First-principles data

PET-OMAD-S (machine-learned potential) run on V₉Mo₂ (space group C2/m) finished: volume = 13.3 Å³ per atom
r²SCAN run on Au₅Zn₂ (space group C2/c), (001) facet, d_slab = 11.0 Å finished: density of states within about 0.2 eV of the Fermi level = 0.278 states/eV per atom